| Compound | Case | Functional | Remark | Isotropic ²⁷Al hyperfine coupling a [MHz] | Axial ²⁷Al hyperfine coupling b (A∥ = a + 2b) [MHz] |
|---|---|---|---|---|---|
| corundum (aluminum(III) oxide) | carbon-calcium pair (CO–CaAl), charge -1, spin 1, about C1 symmetry, nucleus: Al with 5 O at 1.86 to 2.01 Å and 1 C at 1.94 Å, 1.94 Å from the atom with the most spin | DFT-HSE06 | the isotropic part lacks core polarization | 27.5 | 5.21 |